Simulation summary

Task: estimate the HSE06 ΔSCF on r2SCAN+rVV10 geometries result for a surface Hf atom (bonded to 7 O; 1.8 Å below the adsorbate-free surface's top heavy atom) beside reacted tBuCOOH (split into C5H9O2 (on Hf) and H (on O)) on hydroxylated monoclinic HfO2(-111), with 2.3 terminal OH and 2.3 bridging OH per nm² (coverage 0.76 per nm²) (remark: its lab check passed, but had no case like this; its calibration, in a metal, may not carry over; other products may be lower; less sure for a transition metal in a compound).
Answer: hafnium 4f7/2 ionisation energy referred to the adsorbate-free surface's vacuum level after calibration against a single measured line 21.49 eV

Task: estimate the r2SCAN ΔSCF on r2SCAN+rVV10 geometries result for a Hf atom (in C6H17HfN2O2; bonded to 2 N and 2 O, and to 2 O of the surface) of the adsorbed product of the step O-Hf(NEtMe)3* + H2O2 → O-Hf(NEtMe)2(OOH)* + HNEtMe (earlier: Hf(NEtMe)4 binds at O-H and loses NEtMe as HNEtMe) on OH-terminated α-cristobalite SiO2(101) bearing 4.9 single Si–OH groups per square nanometer (0.61 nm⁻² coverage) (remark: its lab check passed, but had no case like this; its calibration, in a metal, may not carry over; the product may have lower forms; less sure for a transition metal in a compound).
Answer: hafnium 4f7/2 ionisation energy referred to the adsorbate-free surface's vacuum level after calibration against a single measured line 21.21 eV